With rev-vdW-DF2//r2SCAN+rVV10, we obtain for EtSH adsorbed on bare zinc-blende ZnS(110) (undissociated, 0.82 molecules/nm²) (remark: the same calculation in r2SCAN+rVV10 missed its lab check) an adsorption energy (negative if bound) of -0.93 eV.

With RPBE//rev-vdW-DF2, we obtain for CH3 adsorbed on Mo(110) already carrying 4.5 N(CH3)2 adsorbates per square nanometre (slab cell with a surface area of 1.12 nm²) (remark: the same calculation in rev-vdW-DF2 missed its lab check on clean surfaces; the layer rearranges into a higher form than its reference, and a lower one may exist) an adsorption energy (negative if bound) of -1.21 eV and a change in adsorption energy from the clean surface (positive if weaker) of 0.83 eV.

With r2SCAN+rVV10//rev-vdW-DF2, we obtain for N2O adsorbed on Ir(111) precovered with 2.5 Me-amd per nm² (1.61 nm² cell, Me-amd: N,N'-dimethylacetamidinate) (remark: the same calculation in rev-vdW-DF2 missed its lab check on clean surfaces) an adsorption energy (negative if bound) of -1.25 eV.

Calculations on HNMe2 adsorbed on InP(100)-(2×2), ending in P dimers with one H each (undissociated, 0.72 molecules/nm²) with RPBE-D3//r2SCAN+rVV10 (remark: not checked against measurements) yield an adsorption energy (negative if bound) of -0.52 eV.

Calculations on SiH3N(CH3)2 adsorbed on Ni-terminated δ-Ni2Si(100) (axes b < a < c) precovered with 2.9 CH2CHCH2 per nm² (1.05 nm² cell) with r2SCAN+rVV10//rev-vdW-DF2 (remark: the same calculation in rev-vdW-DF2 missed its lab check on clean surfaces; the layer rearranges into a higher form than its reference, and a lower one may exist; it may split as it lands) yield an adsorption energy (negative if bound) of -1.64 eV.

With optB88-vdW//rev-vdW-DF2, we obtain for HI adsorbed on Ru(0001) precovered with 1.3 dmpd per nm² (1.59 nm² cell, dmpd: 2,4-dimethylpentadienyl) (remark: the same calculation in rev-vdW-DF2 missed its lab check on clean surfaces; an adsorbed state may be short-lived) an adsorption energy (negative if bound) of -0.80 eV.

Calculations on the Al(C2H5)3 adsorbate on the Al/Co-terminated CoAl(110) slab with a pre-existing Co adlayer of 17.6 atoms nm⁻² (slab cell with a surface area of 0.91 nm²) with r2SCAN+rVV10//rev-vdW-DF2 (remark: the same calculation in rev-vdW-DF2 missed its lab check on clean surfaces; the energy of spin polarization is rev-vdW-DF2's; an adsorbed state may be short-lived; it may split as it lands; the slab's lower magnetic state isn't used) yield an adsorption energy (negative if bound) of -2.64 eV.

Calculations on AlH(CH3)2 adsorbed on Al/Rh-terminated RhAl(110) precovered with 3.0 PF3 per nm² (1.01 nm² cell) with rev-vdW-DF2 (remark: this method missed its lab check on clean surfaces) yield an adsorption energy (negative if bound) of -2.18 eV.

With r2SCAN+rVV10, we obtain for atomic N adsorbed on AlN(10-10), with one OH on each top Al and one H on each top N (coverage of 1.08 nm⁻²) (remark: not checked against measurements; the surface is metastable, as it has a lower form; a bond of the surface opens) an adsorption energy (negative if bound) of -1.73 eV and an adsorption energy (against half a free N2 molecule) of 3.06 eV.

With r2SCAN+rVV10//rev-vdW-DF2, we obtain for SiCl4* on Co/Si-terminated CoSi(100) with 1.9 EtCp/nm² (slab cell with a surface area of 1.56 nm²) (remark: the same calculation in rev-vdW-DF2 missed its lab check on clean surfaces; the slab's lower magnetic state isn't used) an adsorption energy (negative if bound) of -0.60 eV.

With ωB97M-V//r2SCAN+rVV10, we obtain for BCl3 on GaN(0001) with F:top-Ga = 3:4 (undissociated, 0.95 molecules/nm²) (remark: not checked against measurements; the slab has an unscreened polarization field; a bond of the surface opens) an adsorption energy (negative if bound) of -1.95 eV.

With HSE06-D3//r2SCAN+rVV10, we obtain for C2H4 on the Ge(100)-(2×1):Cl surface, one Cl on every dimer atom (undissociated, 0.78 molecules/nm²) (remark: not checked against measurements; at best metastable, as a reacted form is lower in r2SCAN+rVV10) an adsorption energy (negative if bound) of -0.18 eV.